DFT results

crystal & space group & case & method & remark & result & experiment \\
\hline
Fe6Co2PdPtNi2 & Cm & - & r2SCAN & - & electronic density of states near the Fermi level (within about 0.4 eV) 0.762 states/eV per atom; degree of spin polarisation around E$_F$ -65.64 %; maximum spin magnetic moment on a single atom 3.013 Bohr magnetons & - \\
ZrTi$_3$Te$_8$ & #166 & two-dimensional crystal, 3-layer-thick film & LDA & - & work function 5.20 eV & - \\
YRu4As6P6 & R-3 & - & SevenNet-l3i5 (machine-learned potential) & - & shear sound speed (polycrystalline) 2.446 km/s; θ$_D$ from elastic constants 319.7 K & - \\
In$_6$Ga$_2$Bi(010) slab & #12 & 7.0 Å thick & PET-OMAD-S (machine-learned potential) & - & surface energy 0.40 J/m2 & - \\
WC-type HfS & P-6m2 & Se substituting for S, 1 in 18 & PBEsol & - & energy of substitution 0.93 eV & - \\
Ge$_5$Si & #12 & - & LDA & - & calculated largest E$_g$ near the Fermi energy 0.417 eV; calculated electronic gap between occupied and empty levels 0.417 eV & - \\
SrAg$_2$GeSi(100) slab & #107 & 6.6 Å thick & r2SCAN+rVV10 & - & surface energy 1.19 J/m2 & - \\
ZrPd5Ag2 & I4/mmm & neutral H interstitial, 32-atom cell & r2SCAN+D3(BJ) & - & electronic density of states near the Fermi level (within about 0.4 eV) 0.325 states/eV per atom & - \\
Ta$_4$CN & #12 & - & HSE06 & - & calculated energy band gap 0.00 eV & - \\
aluminum(110) slab & #139 & 22.0 Å thick & PBEsol & - & surface energy 1.11 J/m2 & Al (Fm-3m): mean surface energy = 1.08 J/m² (solid at melting point) \\
Mo$_7$Ag & #123 & neutral point defect Mo$_{\mathrm{Ag}}$, supercell of 32 atoms & r2SCAN & - & electronic density of states near the Fermi level (within about 0.4 eV) 0.728 states/eV per atom & - \\
Al$_5$P$_3$As$_2$(100) slab & #5 & 13.2 Å thick & PBEsol & - & calculated energy band gap 0.29 eV & - \\
MoPt$_6$Ni$_5$ & #65 & - & BEEF-vdW & - & electronic density of states near the Fermi level (within about 0.4 eV) 1.200 states/eV per atom; degree of spin polarisation around E$_F$ -25.23 %; maximum spin magnetic moment on a single atom 0.533 Bohr magnetons & - \\
Fe$_3$Co$_5$(11$\bar{2}$0) slab & #156 & 6.1 Å thick & r2SCAN & - & work function 4.13 eV & - \\
AgCrTe$_2$(10$\bar{1}$0) slab & #166 & 3.4 Å thick & r2SCAN+SOC & - & total magnetic moment per atom 0.80 μB per atom & - \\
ScIn6AlN8 & C2/m & - & PBEsol & - & calculated largest E$_g$ near the Fermi energy 0.656 eV; calculated electronic gap between occupied and empty levels 0.656 eV & - \\
Hf8AlGaGe2B4 & Imm2 & - & optPBE-vdW & - & calculated energy band gap 0.00 eV & - \\
MgBe$_2$P$_2$ & #164 & neutral point defect V$_{\mathrm{P}}$, 45 atoms per supercell, pure elements as reference & PET-OMat-S+D3(BJ) (machine-learned potential) & - & defect formation energy 3.39 eV & - \\
BaGaSnH & #156 & point defect Bi$_{\mathrm{Sn}}$, 1 out of 9 & r2SCAN+rVV10 & doubtful & energy of substitution 0.23 eV & - \\
K$_2$PtSe$_2$ & #12 & - & MS-PBEl & doubtful & electron effective mass m* 0.52 m0 & - \\
Ti$_5$Si(100) slab & #65 & 3.9 Å thick & r2SCAN & - & work function 3.73 eV & - \\
Mg$_4$Au$_3$Cu & #166 & - & MACE-MPA-0 (machine-learned potential) & - & Hill shear modulus 27.82 GPa; aggregate Young's modulus Y (VRH) 73.98 GPa; elastic stiffness constant C$_{11}$ 125.6 GPa; elastic stiffness constant C$_{12}$ 53.23 GPa; elastic stiffness constant C$_{13}$ 40.29 GPa; elastic stiffness constant C$_{33}$ 131.8 GPa & - \\
TiCrAs(10$\bar{1}$0) slab & #189 & 22.7 Å thick & PBEsol & - & work function 4.21 eV & - \\
La$_6$Al$_7$(10$\bar{1}$1) slab & #166 & 14.9 Å thick & BLYP & - & electronic density of states near the Fermi level (within about 0.2 eV) 0.891 states/eV per atom & - \\